r2SCAN run on interstitial oxygen near the Al2O3/Ge(001) heterointerface, 0.6 Å into the Ge from interface 2, the lower (001) face of Ge against Al2O3, bonded to 2 Ge at charge 0, bonded to 1 Al + 2 Ge at charge -2 (remark: one site in one model; one charge is only metastable; not converged with the cell's size; the same calculation in HSE06 missed its lab check) finished: energy of the 0/-2 charge transition level above the valence-band maximum of germanium = 0.48 eV
r2SCAN run on interstitial hydrogen near the GeO2/Ge(001) heterointerface, z = 0.3 Å into a-GeO2 (z = 0 at interface 2), nearest bonded atoms 1 O at q = +1 and 1 O at q = -1 (remark: one site in one model; one charge is only metastable; the H stays a proton, with its electrons on the stack's own atoms; the same calculation in HSE06 missed its lab check) finished: energy of the +1/0 charge transition level above the valence-band maximum of germanium = 0.61 eV
HISS run on Ge vacancy defect near the (001) Ge/HfO2 interface, in Ge, 4.7 Å from interface 1 (upper Ge(001) face in contact with HfO2), site coordinated by 4 Ge (remark: one site in one model; the same calculation in HSE06 missed its lab check) finished: energy of the +1/0 charge transition level above the valence-band maximum of germanium = 0.02 eV
HISS run on interstitial H near the interface of pseudomorphic Ge on Si(001), 4.1 Å into the Si from interface 1, bonded to 2 Si at charge +1, bonded to 1 Si at charge -1 (remark: one site in one model; one charge is only metastable; the same calculation in HSE06 missed its lab check) finished: energy of the 0/-1 charge transition level above the valence-band maximum of germanium = -0.10 eV
HISS run on interstitial hydrogen near the SiO2/Ge(001) heterointerface, host a-SiO2, depth from interface 2: 5.6 Å, bonded neighbors: 1 O at q = +1, 1 Si at q = -1 (remark: one site in one model; a metastable level in HSE06; the same calculation in HSE06 missed its lab check) finished: energy of the 0/-1 charge transition level above the valence-band maximum of germanium = 0.29 eV